According to r2SCAN, Cu3Au2Ge (Cmmm) has a Ge 4p orbital occupancy per atom of 3.2 and a barycentre of the filled part of the Ge 4p band referenced to the Fermi energy of -4.23 eV. According to HSE06, Ba2BN2Br (R-3m) has a calculated direct band gap of 4.06 eV and a calculated band gap including spin-orbit coupling of 3.34 eV. According to r²SCAN+rVV10, BaPt2Bi2 (#11) has an average net Bader charge per Ba atom of 1.31 e, an average net Bader charge per Pt atom of -0.97 e and an average net Bader charge per Bi atom of 0.32 e. At the r2SCAN level, LaYRu2Si2 (P4mm) shows a DOS at the Fermi level of 0.74 per eV per atom.